DFT results

compound & symmetry & system & theory & remark & result \\
\hline
SnY$_2$Se & I4$_1$/amd & - & r2SCAN meta-GGA & - & E$_{form}$ -1.48 eV atom⁻¹ \\
Ag$_3$Dy$_2$RbTe$_5$ & Cmcm & - & r2SCAN meta-GGA & 4f moments left out & magnetization M 0.00 Bohr magnetons per atom \\
Ta4FeGa & P4/mcc & temperature: 1600 & PET-OMat, by classical dynamics & - & linear thermal expansivity α averaged over 300–1600 K in MD with a foundation potential 9.0 10⁻⁶/K \\
lead metatantalate (PbTa$_2$O$_6$) & Pnma & - & QSGW & - & theoretical bandgap 5.05 eV \\
MnNi5P & P4/mmm & - & r2SCAN meta-GGA & - & average volume per atom 11.4 Å^3/atom \\
(100)-oriented spinel zinc gallate surface & Fd$\bar{3}$m & - & r2SCAN meta-GGA & - & VBM depth below vacuum 6.34 eV \\
GaIn$_2$BiS$_6$ & P2$_1$/m & - & HSE06 with spin-orbit coupling & - & E$_g$ (HSE06+SOC) 2.34 eV; HSE06 spin splitting at the valence band maximum 0.000 meV; HSE06 k-linear spin-splitting coefficient at the VBM 0.00 eV Å; proportion of Rashba-type spin texture at the VB edge calculated with HSE06 0.00 %; HSE06 spin splitting at the conduction band minimum 0.000 meV; HSE06 k-linear spin-splitting coefficient at the CBM 0.00 eV Å \\
Nb$_7$Ti$_8$La$_8$Ba$_{12}$SbO$_{60}$ & P3m1 & - & r2SCAN meta-GGA & - & magnetization M 0.00 Bohr magnetons per atom \\
Pd4AuB & C2/c & - & r2SCAN meta-GGA & - & average volume per atom 14.3 Å^3/atom \\
FeBiDy$_2$O$_7$ & Imma & - & r2SCAN+U & - & bulk modulus K 176 GPa \\
(411)-oriented Pt$_4$Rh$_4$V surface & I4/mmm & - & r2SCAN meta-GGA & - & specific surface energy 2.30 J/m² \\
CALGO (CaGdAlO$_4$) & I4mm & - & r2SCAN meta-GGA & - & G-modulus 111 GPa; elastic modulus (E) 276 GPa \\
Ga$_3$InO$_6$ & P$\bar{1}$ & native O interstitial (O$_\text{i}$) & the study of a defect in DD-RSH-CAM (with r2SCAN's lattice and size correction) & - & DD-RSH-CAM donor transition level below the conduction band minimum 2.36 eV; acceptor charge transition level (CTL) of the defect above E$_V$ in DD-RSH-CAM 3.84 eV; DD-RSH-CAM energy separation between the deepest defect level and the nearer of the VBM and CBM 2.36 eV \\
WTe$_7$S$_{16}$ & R$\bar{3}$m & - & HSE06+D3 & - & average volume per atom 22.9 Å^3/atom \\
(11$\bar{2}$6)-oriented Bi$_2$AsSe surface & R$\bar{3}$m & - & r2SCAN+rVV10 & - & vacuum work function 4.35 eV \\
Ga$_{16}$Rh$_7$Ti$_6$ & Fm$\bar{3}$m & - & r2SCAN meta-GGA & - & surface energy for the energetically favored orientation and termination 0.97 J/m²; Φ (lowest-energy face, lowest-energy termination) 4.32 eV \\
(221)-oriented NiMg$_6$ surface & Cmcm & spin polarization neglected & r2SCAN meta-GGA & - & specific surface energy 0.90 J/m² \\
strontium digallide (SrGa$_2$) & P6/mmm & (10$\bar{1}$2) facet & r2SCAN+rVV10 & - & specific surface energy 1.14 J/m² \\
ScTlS$_2$ & R$\bar{3}$m & - & r2SCAN, without spin-orbit coupling, over all directions & - & conduction-band effective mass 0.81 m₀ \\
Be$_2$GeSiN$_4$ & I$\bar{4}$ & C on the N site (C$_\text{N}$) & the study of a defect (r2SCAN, against HSE06's band edges) & - & E$_f$(defect) at E$_F$ = (E$_V$ + E$_C$)/2 for the most favorable chemical potentials 3.22 eV \\
InCu$_5$ & P$\bar{6}$2m & - & r2SCAN meta-GGA & - & relative area of the {0001} form in the equilibrium morphology 9.1 % \\
SnCdLi$_2$Te$_4$ & I$\bar{4}$2m & - & the study of doping limits (r2SCAN, against HSE06's band edges) & - & n-type Fermi-level pinning position below the conduction band edge 0.232 eV; E$_F$ − E$_V$ at the p-type doping limit 0.61 eV \\
AgPd$_4$Mg & Cmmm & - & r2SCAN meta-GGA & - & E$_{form}$ -0.31 eV atom⁻¹ \\
half-Heusler SnPtTi & F$\bar{4}$3m & - & HSE06 hybrid DFT & - & theoretical lowest direct bandgap 2.20 eV; theoretical E$_{gap}$ with SO coupling 1.26 eV \\